First-principles data

optB88-vdW run on As1 Se2 Tl1 (space group P2_1/c) finished: lattice constant a = 6.326 Å, lattice constant b = 24.059 Å, lattice constant c = 12.662 Å, cell angle β = 108.97 degrees
vdW-DF-cx run on NbSe3 (space group P21/m) finished: bulk modulus = 48 GPa